Crystal; Symmetry; Case; Method; Remark; Result
ordered NaSe₀.₅S₀.₅; P6₃mc, no. 186; -0.8% biaxial strain in the (10-10) plane; DFT (PBEsol); doubtful; harmonic average of the effective mass of holes over crystal directions 0.655 m₀
AlRhCu₂Ni₂; Imm2, no. 44; -; PET-OMat-S (machine-learned potential); -; formation energy from the elements -0.1 eV atom⁻¹